DFT results

At the r²SCAN+rVV10 level, ZrNa₂S₃ (C2/m) shows a bulk modulus B_0 of 50 GPa. According to r²SCAN, against HSE06's band edges, a ruthenium interstitial (Ruᵢ) in RhSc₃O₆ (R3̄) has a deepest defect level measured from the nearest band edge of 1.79 eV.